Calculated properties

rhombohedral SrSn2As2 (0001) on top of orthorhombic calcium chloride (010)
functional: r²SCAN+rVV10
remark: this method failed a lab check: work of separation
work of separation W_sep: 0.15 J m-2